According to r2SCAN+rVV10, sodium bromide (100) (Fm-3m) on a KDyS2(0001) (R-3m) substrate, fit 2 has an interfacial work of separation of 0.317 J m⁻², a shortest film–substrate distance of 2.82 Å and a potential step due to the interface dipole of 2.13 eV.